First-principles data

We ran hybrid DFT (HSE06) on the (010) surface of Zn2HgTe3 [Imm2] (6.6 Å film) and found that its E_vac − E_VBM is 5.49 eV.